DFT results

HSE predicts that GaN [P63mc] has a computed Eg of 2.00 eV. As measured, GaN (2H, P63mc) has a band gap of 3.39 eV (300 K). r²SCAN predicts that TiThO4 [I41/a, No. 88] has a r2SCAN-calculated ε_inf of 4.80.